* Sr2GeO4 in I4/mmm, neutral Sr interstitial, 35-atom cell, from the pure elements: optB86b-vdW (remark: doubtful: it includes the strain energy of another functional's geometry) defect formation energy 5.48 eV
* Ti3AlB4 in Pmmm, neutral Ti vacancy (12-fold site), 32-atom cell, from the pure elements: r2SCAN meta-GGA defect formation energy 5.35 eV
* Y-Sc-Cu compound YSc2Cu in Cmcm, neutral Sc-on-Y antisite defect, 32-atom simulation cell, with respect to the elemental phases: rMS-RPBEl (remark: doubtful: it includes the strain energy of another functional's geometry) defect formation energy 0.09 eV
* Sr3GaO in Pm-3m, neutral N interstitial, 40-atom cell, from the pure elements: MACE-MPA-0 (machine-learned potential) (remark: doubtful: the cells may differ in a second way, such as a distortion that only some of them made, so their differences needn't come from the stated change) defect formation energy -1.06 eV
* Sn3Ge3Se2Te4 in P1, neutral Se interstitial, 24-atom cell, from the pure elements: MACE-MPA-0 (machine-learned potential) (remark: doubtful: it includes the strain energy of another functional's geometry) defect formation energy 1.44 eV
* ordered Sr0.75Ca0.25Rh2 in Cm, neutral Sr vacancy (next to 12 Rh and 4 Sr), 36-atom simulation cell, with respect to the elemental phases: PET-OMat-S (machine-learned potential) defect formation energy 2.44 eV
* nickel tin telluride (NiSnTe4) in P2/m, neutral Te vacancy (next to 2 Ni), 24-atom simulation cell, with respect to the elemental phases: DFT (PBEsol) defect formation energy 0.79 eV
* Ba-Pd-Bi compound BaPd4Bi2 in P4_2/mnm, neutral Bi vacancy, 28-atom simulation cell, with respect to the elemental phases: DFT-LDA (remark: doubtful: it includes the strain energy of another functional's geometry) defect formation energy 1.86 eV
* Ca3PdAg2 in P4/mmm, neutral Ag vacancy, 24-atom cell, from the pure elements: r2SCAN meta-GGA defect formation energy 0.70 eV
* lanthanum palladium silver phosphide (La2Pd3AgP4) in P-4m2, neutral Pd vacancy (4-fold site), 40-atom simulation cell, with respect to the elemental phases: optB86b-vdW (remark: doubtful: it includes the strain energy of another functional's geometry) defect formation energy 1.35 eV
* Cd4HgSSe4 in Imm2, neutral Cd vacancy (site 2 of 4), 30-atom simulation cell, with respect to the elemental phases: DFT (PBEsol) defect formation energy 3.47 eV
* Ta-Mo-Zn compound Ta3MoZn8 in P3m1, neutral Zn vacancy (site 3 of 4), 36-atom simulation cell, with respect to the elemental phases: r2SCAN meta-GGA defect formation energy 2.04 eV
* Hg2ZnSeTe2 in P3m1, neutral Se-on-Hg antisite defect (next to 4 Te), 24-atom simulation cell, with respect to the elemental phases: SevenNet-l3i5 (machine-learned potential) defect formation energy 0.85 eV
* Cd2Zn2STe3 in Pm, neutral Te-on-S antisite defect, 32-atom simulation cell, with respect to the elemental phases: vdW-DF-C09 (remark: doubtful: it includes the strain energy of another functional's geometry) defect formation energy 0.98 eV
* ordered Hf1.5Zr0.5N in P-3m1, neutral interstitial Zr, 36-atom simulation cell, with respect to the elemental phases: r2SCAN meta-GGA defect formation energy 6.34 eV
* ordered CdS0.5Se0.5 in I-42d, neutral Se-on-S antisite defect, 40-atom simulation cell, with respect to the elemental phases: DFT (PBEsol) defect formation energy 0.17 eV
* BaAg2GeS4 in I222, neutral Ge vacancy, 32-atom simulation cell, with respect to the elemental phases: rev-vdW-DF2 (remark: doubtful: it includes the strain energy of another functional's geometry) defect formation energy 3.60 eV
* V6RhPd in Pm-3, neutral Rh vacancy, 32-atom cell, from the pure elements: r2SCAN meta-GGA defect formation energy 4.71 eV
* calcium lanthanum nitride (Ca2LaN2) in R-3m, neutral La vacancy, 35-atom simulation cell, with respect to the elemental phases: PET-OMat-S (machine-learned potential) (remark: doubtful: it includes the strain energy of another functional's geometry) defect formation energy 3.74 eV
* lead tin sulfide (PbSn2S3) in P-1, neutral S vacancy (site 1 of 3), 36-atom simulation cell, with respect to the elemental phases: r2SCAN+rVV10+SOC (remark: doubtful: it includes the strain energy of another functional's geometry) defect formation energy 2.32 eV
* magnesium cadmium telluride (MgCd5Te6) in P-4m2, neutral interstitial Cd, 24-atom simulation cell, with respect to the elemental phases: r2SCAN meta-GGA (remark: doubtful) defect formation energy 1.82 eV
* Ta2W2SSe7 in Pm, neutral Se vacancy (site 7 of 7), 24-atom simulation cell, with respect to the elemental phases: rVV10 defect formation energy 3.05 eV
* Al2BP3 in Cm, neutral Al-on-P antisite defect (site 2 of 6), 72-atom simulation cell, with respect to the elemental phases: DFT-LDA (remark: doubtful: it includes the strain energy of another functional's geometry) defect formation energy 2.56 eV
* ordered Mg1.5Zn0.5Au in P4/mmm, neutral Au vacancy, 24-atom simulation cell, with respect to the elemental phases: DFT (PBEsol) defect formation energy 1.35 eV
* AsP in P3m1, neutral O interstitial, 36-atom cell, As-rich: SCAN+rVV10 (remark: doubtful: it includes the strain energy of another functional's geometry) defect formation energy -0.48 eV
* Sc4AsTe4 in C2/m, neutral Te vacancy (5-fold site), 27-atom simulation cell, with respect to the elemental phases: r2SCAN meta-GGA defect formation energy 3.77 eV
* ordered ZnS0.25Te0.75 in P1, neutral Te vacancy (site 1 of 3), 32-atom simulation cell, with respect to the elemental phases: DFT (PBEsol) defect formation energy 2.80 eV
* ordered Sb2Se0.5Te2.5 in Imm2, neutral Sb vacancy (site 2 of 4), 30-atom simulation cell, with respect to the elemental phases: SevenNet-l3i5 (machine-learned potential) defect formation energy -0.75 eV
* Cd4Zn2Se5Te in Cm, neutral Cd vacancy (site 4 of 4), 36-atom simulation cell, with respect to the elemental phases: DFT (PBEsol) defect formation energy 2.96 eV
* Sr-Cu-Ga compound SrCuGa6 in P4/mmm, neutral Ga vacancy (next to 2 Cu and 3 Ga), 32-atom simulation cell, with respect to the elemental phases: HSE06 hybrid DFT (remark: doubtful: it includes the strain energy of another functional's geometry) defect formation energy 1.13 eV
* In4PAsSb2 in I-42m, neutral interstitial As, 32-atom simulation cell, with respect to the elemental phases: PET-OMat-S+D3(BJ) (machine-learned potential) defect formation energy 1.94 eV
* Ti-Ta-Ir compound Ti5TaIr2 in P-4m2, neutral Ti vacancy (site 1 of 2), 32-atom simulation cell, with respect to the elemental phases: optB86b-vdW (remark: doubtful: it includes the strain energy of another functional's geometry) defect formation energy 2.79 eV